With rVV10, we obtain for XeF2 in I4/mmm (+0.75% uniaxial strain along [001]) a harmonic mean of the directional hole effective masses of 1.406 m₀, a strain energy per atom of 0.173 meV/atom and a uniaxial stress (tension positive) of 0.342 GPa.
With PET-OMat-S (machine-learned potential), we obtain for Mo$_{5}$W$_{2}$Ta in #123 a Voigt–Reuss–Hill shear modulus of 115.4 GPa, a Young's modulus E in the Hill approximation of 300.8 GPa, a highest Γ-point phonon frequency of the simulation cell of 260.2 cm-1, an energy relative to the I4/mmm ordering of -1.617 meV/atom, a Poisson's ratio ν$_{H}$ in the Hill approximation of 0.303 and a speed of sound (longitudinal, polycrystalline) of 5.561 km/s.
Calculations on GaMn$_{2}$VO$_{6}$ in #146 (+1.6% biaxial strain in the (0001) plane) with OFR2 yield a density of electronic states g(E) within roughly 0.2 eV on either side of the Fermi level of 0.324 states/eV per atom, a spin polarization around the Fermi energy of 100 % and a largest atomic spin magnetic moment of 4.075 Bohr magnetons.
Calculations on In2GaPSb2 in I-4m2 with DFT (PBEsol) yield a c$_{44}$ of 34.45 GPa, a Poisson's ratio ν$_{H}$ in the Hill approximation of 0.281, a H$_{V}$ (empirical estimate) of 4.038 GPa, a speed of sound (longitudinal, polycrystalline) of 4.028 km/s, a polycrystalline transverse sound velocity of 2.224 km/s and a Debye temperature from elastic wave velocities of 239.1 K.
Calculations on PdZn7 in Fm-3m with SevenNet-0 (machine-learned potential) (remark: without LO-TO splitting) yield a top zone-centre optical mode of 167 cm-1.
With DFT-LDA, we obtain for stannite SnCoCu$_{2}$S$_{4}$ (remark: not the ground state) a density of electronic states g(E) within roughly 0.2 eV on either side of the Fermi level of 0.514 states/eV per atom, a spin polarization around the Fermi energy of -56.39 % and a largest atomic spin magnetic moment of 1.894 Bohr magnetons.
With PET-OMAD-S (machine-learned potential), we obtain for CuNi$_{2}$Ru$_{3}$ in #99 (-2.25% biaxial strain in the (001) plane, other dimensions held) a strain energy per atom of 22.82 meV/atom and a mean in-plane normal stress in the tension-positive convention of -14.25 GPa.
Calculations on Co4Pt3 in I4/mmm with MACE-MPA-0 (machine-learned potential) yield a heat of formation of -0.05 eV per atom.
Calculations on hexagonal NiSrO$_{3}$ with DFT (PBEsol) (remark: doubtful: the cell is unstable against strain in DFT) yield a c$_{11}$ of 185.3 GPa, a c$_{12}$ of 63.56 GPa, a c$_{13}$ of 43.01 GPa, a c$_{33}$ of 265.6 GPa and a c$_{44}$ of -18.73 GPa.
Calculations on NpSe in #221 with DFT (PBEsol) yield a heat of formation of -0.70 eV per atom.
With PET-OMat-S (machine-learned potential), we obtain for Al$_{2}$CoIr$_{2}$VTi$_{2}$ in #82 a volume per atom of 14.1 Å3/atom.
Calculations on Co2FeNiS6 in R3 (-0.75% uniaxial strain along [0001]) with DFT (PBEsol) yield an a of 5.646 Å, a unit-cell edge length c of 14.69 Å, a calculated density of 5.216 g/cm³, a mean distance to the closest neighbouring atom of 2.183 Å, a shortest center-to-vertex distance in the Co coordination polyhedron of 2.175 Å and a longest Co bond length in the first coordination shell of 2.270 Å.
Calculations on SnRhTiLi in #216 with DD-r2SCANH yield a theoretical band gap of 1.49 eV.
With HSE06 hybrid DFT, we obtain for NbSe in #187 a theoretical band gap of 0.00 eV.
Calculations on HgPb$_{2}$Sn$_{2}$S$_{5}$ in #8 (on the lattice of Sn2Pb2HgSe5) with r2SCAN meta-GGA (remark: doubtful: a control may not isolate what it is meant to, or may not be quite as described) yield a theoretical band gap of 0.28 eV.
Calculations on InCuAg$_{2}$S$_{4}$ in #121 (+1.6% biaxial strain in the (001) plane) with PBEsol+DMFT yield a theoretical band gap of 0.00 eV.
With r2SCAN meta-GGA, we obtain for Ni2B in I4/mcm (+2.25% shear strain between [001] and [100]) a theoretical band gap of 0.00 eV. In the lab, unstrained Ni2B (I4/mcm) shows a band gap of 0 eV (metallic, no gap).
Calculations on Cu$_{2}$AsCl in #156 (at 4.5 GPa) with r2SCAN meta-GGA yield a volume per atom of 16.2 Å3/atom.
Calculations on Ti8FeCo3In4 in P1 (at 12 GPa) with HSE06 hybrid DFT yield a density of electronic states g(E) within roughly 0.4 eV on either side of the Fermi level of 0.477 states/eV per atom.
Calculations on Zn$_{3}$Sn$_{2}$Se$_{2}$Te$_{3}$ in #44 with DFT-LDA yield a density of electronic states g(E) within roughly 0.2 eV on either side of the Fermi level of 0.227 states/eV per atom.
Calculations on hafnon (HfSiO$_{4}$) with BLYP yield a theoretical band gap of 5.31 eV. As measured, HfSiO4 (amorphous) has a band gap of 6.0 eV.
With TPSS, we obtain for GaRh$_{2}$W in #139 a theoretical band gap of 0.00 eV.
Calculations on SnZnSSe in #186 (+1% biaxial strain in the (0001) plane, other dimensions held) with DFT-LDA yield a theoretical band gap of 0.71 eV.
With PET-OMAD-S (machine-learned potential), we obtain for Cd$_{2}$PbSe$_{3}$ in #15 a heat of formation of -0.48 eV per atom.
Calculations on CoFe$_{2}$Mn in #139 with MEAM (force field) yield a volume per atom of 11.7 Å3/atom.
Calculations on CaP$_{2}$O$_{4}$ in #139 with HSE06 hybrid DFT yield a theoretical smallest direct gap of 2.009 eV and a harmonic mean of the directional hole effective masses of 0.727 m₀.
Calculations on Al$_{2}$ZnIr$_{2}$MnZr$_{2}$ in #42 with DFT (PBEsol) yield a heat of formation of -0.58 eV per atom.
With HSE12s, we obtain for C$_{10}$H$_{10}$Cl$_{2}$CdN$_{6}$O$_{2}$ in #2 (at 1 GPa) a theoretical band gap of 3.88 eV.
With DFT-LDA, we obtain for rock-salt GeC in Fm-3m (remark: doubtful: it includes the strain energy of another functional's geometry) a heat of formation of 1.27 eV per atom.
Calculations on ordered KTa$_{0.5}$Nb$_{0.5}$O$_{3}$ in #8 with r2SCAN meta-GGA yield a static dielectric constant of 70.8. In the lab, KTa0.5Nb0.5O3 (alloy) shows a static permittivity of 290 (at 12.5 GHz, 350 nm film on R-plane sapphire, resonant cavity).
With r2SCAN meta-GGA, we obtain for Ga$_{2}$CuPSe$_{2}$ in #119 a harmonic mean of the directional hole effective masses of 0.243 m₀ and a median photon energy hν for optical transitions of 4.558 eV.
With CHGNet 0.3.0 (machine-learned potential), we obtain for IrMn3Ag2 in Pm (remark: doubtful) a volume per atom of 15.3 Å3/atom.